At the HSE06 level, PtSSb (P2₁3) (at 2 GPa) shows a density of states within about 0.4 eV of the Fermi level of 0.333 states/eV per atom.
According to PBEsol, BaCrS₂ (P4/nmm) has a lattice constant a of 4.534 Å, a lattice constant c of 8.935 Å, a density of 4.582 g/cm³ and a mean distance to the nearest neighbour of 2.540 Å.
According to SevenNet-0 (machine-learned potential), ordered V₃Al₀.₅Ga₀.₅ (Amm2) has a volume of 14 Å³/atom.
At the rev-vdW-DF2 level, Nb3Te2 (I4/mmm) shows a formation energy of -0.3 eV/atom.
At the PET-OMAD-S (machine-learned potential) level, AsC₂CdNb₄ (P-6m2) shows a volume of 15 Å³/atom.
According to r2SCAN, Al₄FeSc₂Sn₂ (I4/mmm) has a volume of 19 Å³/atom.
According to GW (G0W0 from HSE06), chalcopyrite AgInSe2 (I-42d) (+1.6% uniaxial strain along [001]) has a calculated band gap of 1.0 eV. When unstrained AgInSe2 (chalcopyrite, I-42d) is measured, the band gap is 1.24 eV (direct).
According to vdW-DF-C09, Cd₃SeTe₂ (P-3m1) has a volume of 26 Å³/atom.
According to PBEsol, Au₂Si (Fm-3m) has a volume of 18 Å³/atom.
At the revTPSS level, Al₃AsBi₄In₂ (R3m) (remark: doubtful: it includes the strain energy of another functional's geometry) shows a formation energy of 0.1 eV/atom.
According to rev-vdW-DF2, Br₂I₂Sn (C2/c) has a volume of 40 Å³/atom.
According to DSH, C₈H₇BrO₂ (P-1) (at 6 GPa) has a calculated smallest direct gap of 4.051 eV.
At the HSE06 level, FHOSr (P6₃mc) (+4.5% shear strain between [1-100] and [11-20]) shows a mean distance to the nearest neighbour of 1.711 Å, a shortest distance from Sr to its first shell of neighbours of 2.462 Å and a longest distance from Sr to its first shell of neighbours of 3.177 Å.
According to PBEsol, CoO₈Sr₄Ti (Cmmm) has a formation energy of -2.7 eV/atom.
At the GW (G0W0 from r2SCAN) level, Mg2CdZnO4 (P3m1) (+1.2% biaxial strain in the (0001) plane) shows a calculated smallest direct gap of 2.332 eV.
According to r2SCAN, C₃InLuN₆ (R3) has a volume of 15 Å³/atom.